orthorhombic SiC₃ in Pmm2
functional: PBE0@PBE
computed smallest direct gap: 2.256 eV

Pt
functional: AM05
elastic stiffness coefficient c44: 82.10 GPa
Poisson's ratio (Voigt–Reuss–Hill average): 0.392
isotropic aggregate VP: 4.210 km s⁻¹
transverse acoustic velocity vT in polycrystalline form: 1.777 km s⁻¹
elastic-constant Debye temperature TD: 243.1 K
measured: C44 = 76.5 GPa (single crystal, 300 K), Poisson's ratio = 0.39 (fcc, 293 K), longitudinal speed of sound = 3.96 km/s (polycrystal, 293 K), transverse speed of sound = 1.79 km/s (ultrasonic), Debye temperature = 240 K (calorimetric, low-temperature limit)